Calculated properties

At the r²SCAN level, CoAsS (cobalt arsenide sulfide) (#29) (remark: without LO-TO splitting) shows a highest zone-center phonon frequency of 407 cm-1.

According to HSE06 with spin–orbit coupling, electrons in MgPTe3 (C2/m) has a highest power factor over relaxation time (300 K) of 9.6 ×10¹⁰ W/(m K² s), a highest power factor over relaxation time (600 K) of 26 ×10¹⁰ W/(m K² s) and a highest power factor over relaxation time (900 K) of 43 ×10¹⁰ W/(m K² s).

At the r²SCAN level, RbC3O3 (dirubidium rhodizonate) (#12) (remark: without LO-TO splitting) shows a highest zone-center phonon frequency of 1677 cm-1.

At the r²SCAN level, C38-type manganese aluminum germanide (at 600 K) shows a median free path (heat carriers) of 15 nm, a median speed (heat carriers) of 3.2 km/s and a median lifetime (heat carriers) of 4.5 ps.